{"formula": "In4GaP4As", "sg": "Imm2", "case": "(010) surface plane, 6.2 Å thin film", "xc": "AM05", "VBM depth below vacuum [eV]": 4.9}
{"formula": "hashemite (BaCrO4)", "case": "(100) surface plane, 13.5 Å thin film", "xc": "r2SCAN", "VBM depth below vacuum [eV]": 5.7}
{"formula": "Nd2CN2O2", "sg": "P-3m1", "case": "(11-20) surface plane, 3.8 Å thin film", "xc": "PBEsol", "VBM depth below vacuum [eV]": 3.4}
{"formula": "SnGe5", "sg": "P2_1/m", "case": "(010) surface plane, film thickness: 8.2 Å, termination: H", "xc": "HSE06", "VBM depth below vacuum [eV]": 4.7}